Simulation summary

Zr4SiC2 in Cmcm, B on the C site, 1 in every 8 substituted by GGA-PBEsol (remark: doubtful: it relaxed to a cell whose proportions differ from the given one's by over 8%) => density of states within about 0.4 eV of the Fermi energy 0.505 states/eV per atom
La4SiAs2Se in P2/m by HSE06 hybrid DFT (remark: doubtful: the average over energy may be far from the value at the Fermi level itself, and can even change the other way) => density of states within about 0.4 eV of the Fermi energy 0.173 states/eV per atom
NiPdSi2 in P4mm by HSE06 hybrid DFT => density of states within about 0.4 eV of the Fermi energy 0.219 states/eV per atom, excess enthalpy over a mechanical mixture of Pmmn NiSi and Pmmn PdSi 44.78 meV/atom
eta2-AlCu, Ga on the Al site (next to 5 Al and 6 Cu), 1 in every 15 substituted by r2SCAN meta-GGA (remark: doubtful) => density of states within about 0.4 eV of the Fermi energy 0.184 states/eV per atom
TiNbMo14 in Cmmm, neutral Nb-on-Mo antisite defect (site 3 of 6), cell size N_atoms = 32 by r²SCAN-L => density of states within about 0.4 eV of the Fermi energy 0.570 states/eV per atom
MgYAg2 in P4/mmm by HSE12s => density of states within about 0.4 eV of the Fermi energy 0.487 states/eV per atom
Pd6NiCu in C2/m, neutral vacancy on the Pd sublattice (next to 3 Cu, 1 Ni and 8 Pd), cell size N_atoms = 32 by r2SCAN meta-GGA => density of states within about 0.4 eV of the Fermi energy 1.048 states/eV per atom, spin polarisation in the vicinity of the Fermi level -33.03 %, highest spin moment of any atom 1.245 μ_B
NbS2 in P-6m2 by HSEsol => density of states within about 0.4 eV of the Fermi energy 0.613 states/eV per atom
ZnCu4 in C2/m by r2SCAN meta-GGA => density of states within about 0.4 eV of the Fermi energy 0.273 states/eV per atom
TiVWSi6 in P2, neutral Ti vacancy, 36-atom cell by r2SCAN meta-GGA => density of states within about 0.4 eV of the Fermi energy 0.315 states/eV per atom
V2W5Mo5 in C2/m, neutral vacancy on the Mo sublattice (site 3 of 3), cell size N_atoms = 36 by HSE06 hybrid DFT => density of states within about 0.4 eV of the Fermi energy 0.432 states/eV per atom
ScZnGaAl in Pmmm by BEEF-vdW => density of states within about 0.4 eV of the Fermi energy 0.326 states/eV per atom
Ta2NbW4 in Cm by rev-vdW-DF2 => density of states within about 0.4 eV of the Fermi energy 0.654 states/eV per atom
Sr5Ga2Sn in Fmmm by r²SCAN-L => density of states within about 0.4 eV of the Fermi energy 0.790 states/eV per atom
WSnS3Se in Pmm2 by TASK => density of states within about 0.4 eV of the Fermi energy 0.307 states/eV per atom
Hf3Co4Ge2Si2 in C2/m by r2SCAN meta-GGA => density of states within about 0.4 eV of the Fermi energy 0.591 states/eV per atom